{"formula": "Ru2GeSi", "sg": "P21", "case": "+1.6% axial strain in the [001] direction", "xc": "PBEsol", "longest distance from Ru to its first shell of neighbours [Å]": 2.950, "mean transverse strain [%]": -0.564}
{"formula": "marcasite-type RuAs2", "sg": "Pnnm", "case": "+1.5% uniaxial strain along [010]", "xc": "PBEsol", "longest distance from Ru to its first shell of neighbours [Å]": 2.471, "mean transverse strain [%]": -0.272}
{"formula": "TiRuNi2Si8", "sg": "P2/m", "case": "pressurized to 2 GPa", "xc": "r²SCAN", "longest distance from Ru to its first shell of neighbours [Å]": 2.662, "change in volume [%]": -1.255}
{"formula": "RuRh", "sg": "C2", "case": "biaxially strained by -1% in the (010) plane", "xc": "r²SCAN", "longest distance from Ru to its first shell of neighbours [Å]": 2.721, "strain normal to the (010) plane [%]": 0.708}
{"formula": "RuIr2NbO8", "sg": "Cmm2", "xc": "PBE", "longest distance from Ru to its first shell of neighbours [Å]": 2.015}
{"formula": "RuCo4Cu", "sg": "C2/m", "case": "+1.2% axial strain in the [100] direction", "xc": "PBE", "longest distance from Ru to its first shell of neighbours [Å]": 2.568, "mean transverse strain [%]": -0.261}
{"formula": "RuCoNi2Al5", "sg": "Pmm2", "xc": "PBEsol", "longest distance from Ru to its first shell of neighbours [Å]": 2.898}
{"formula": "Nb2WRuO8", "sg": "Cmm2", "case": "biaxially strained by -1% in the (001) plane", "xc": "PBE", "longest distance from Ru to its first shell of neighbours [Å]": 2.076, "strain normal to the (001) plane [%]": 0.921}
{"formula": "TiRuIr2O8", "sg": "Pmmm", "case": "biaxially strained by +1% in the (001) plane", "xc": "PBE", "longest distance from Ru to its first shell of neighbours [Å]": 2.000, "strain normal to the (001) plane [%]": -0.501}
{"formula": "Ru2Cl3Br3", "sg": "Amm2", "xc": "rev-vdW-DF2", "longest distance from Ru to its first shell of neighbours [Å]": 2.488}
{"formula": "SrPbRu2O6", "sg": "Amm2", "xc": "PBEsol", "longest distance from Ru to its first shell of neighbours [Å]": 2.043}
{"formula": "Zr4RuPt3Si4", "sg": "Pm", "case": "+1% axial strain in the [010] direction", "xc": "PBE", "longest distance from Ru to its first shell of neighbours [Å]": 2.484, "mean transverse strain [%]": -0.313}
{"formula": "SRO (SrRuO3)", "sg": "Pnma", "case": "biaxially strained by +2.4% in the (100) plane", "xc": "r²SCAN", "longest distance from Ru to its first shell of neighbours [Å]": 2.039, "strain normal to the (100) plane [%]": -2.487}
{"formula": "SrHfRu2Ge2", "sg": "Pmn21", "case": "+1% axial strain in the [010] direction", "xc": "PBE", "longest distance from Ru to its first shell of neighbours [Å]": 3.182, "mean transverse strain [%]": -0.168}
{"formula": "LiLa2RuO6", "sg": "P21/c", "case": "biaxially strained by -0.75% in the (100) plane", "xc": "PBE", "remark": "not the ground state", "longest distance from Ru to its first shell of neighbours [Å]": 1.976, "strain normal to the (100) plane [%]": 0.542}
{"formula": "RuNiGe2", "sg": "P21", "case": "biaxially strained by +0.5% in the (010) plane", "xc": "PBE", "longest distance from Ru to its first shell of neighbours [Å]": 3.040, "strain normal to the (010) plane [%]": -0.546}